LDA on r2SCAN+rVV10 geometries run on a free-standing (001) film of 6 cation layers cut from monoclinic (P21/c) HfO2, 2×1 cell, bare, doped with 1 Ti for Hf per 53 Å² cell, dopants in the outermost cation layer (remark: the same calculation in r2SCAN+rVV10 missed its lab check) finished: Ti segregation energy relative to the film centre (negative if favourable) = -0.600 eV per Ti